1. GeSSe (P3m1, #156): LDA elastic modulus C44 12.07 GPa